Simulation summary

| Compound | Space group | Case | Theory | Remark | Result |
|---|---|---|---|---|---|
| tungsten | Im3̄m | W-site Cu impurity at the mixed dislocation (b = 1/2⟨111⟩, character angle 71°), b = 1/2⟨111⟩, ξ ∥ ⟨111⟩, (110) glide plane, defect repeated periodically every 8.2 Å along the line | r2SCAN on PBEsol geometries | this method missed its lab check | segregation energy to the dislocation, sign chosen so that positive means attraction 1.35 eV |
| gallium arsenide | F4̄3m | Te_As at the Ga core of the 30° Shockley partial dislocation, Burgers vector 1/6⟨112⟩, line along ⟨110⟩, glide plane (111), core structure: glide set, with its core atoms paired along the line, one defect per 16.0 Å of line | dielectric-dependent r2SCAN hybrid on r2SCAN geometries | the same calculation in r2SCAN missed its lab check in Si; includes the potential of a charged line, which depends on the cell | binding energy to the dislocation in charge state +1 (positive = attractive) 0.44 eV |
| Au | Fm-3m | W on Au's site at the 1/2⟨110⟩ 60° dislocation, Burgers vector 1/2⟨110⟩, line along ⟨110⟩, glide plane (111), one defect per 8.7 Å of line | GGA-PBEsol | the same calculation in r2SCAN missed its lab check in other metals; only the best place tried, as it's hardly bound or is repelled | segregation energy to the dislocation, sign chosen so that positive means attraction -0.02 eV |
| Al | Fm-3m | Cr on Al's site at the 1/2⟨110⟩ edge dislocation, Burgers vector 1/2⟨110⟩, line along ⟨112⟩, glide plane (111), one defect per 9.8 Å of line | r2SCAN on PBEsol geometries | this method missed its lab check; relaxed with another moment than this method's | segregation energy to the dislocation, sign chosen so that positive means attraction -0.01 eV |